| Crystal | Case | Theory | Remark | Isotropic value of the ⁶⁷Zn hyperfine A tensor [MHz] | ⁶⁷Zn hyperfine principal value (smallest in magnitude) [MHz] | Intermediate-magnitude ⁶⁷Zn A-tensor principal component [MHz] | Largest-magnitude principal value of the ⁶⁷Zn hyperfine tensor [MHz] |
|---|---|---|---|---|---|---|---|
| InGaZnO4 quenched into the amorphous state at 3 K ps⁻¹ | Zn atom (neighbours O at 1.93, 1.93, 2.04 and 2.05 Å; H at 1.74 Å; nearest metal In at 2.90 Å; 1.74 Å from the defect) at interstitial H (charge 0; as H on metal; nearest metals Zn at 1.7 Å, In at 2.4 Å, Ga at 2.5 Å, Ga at 2.6 Å and In at 3.0 Å) | HSE06 on r²SCAN geometries | a learned potential made the glass; the isotropic part lacks core polarization; this form is never the stable one in HSE06 | -60.0 | -41.5 | -64.4 | -74.2 |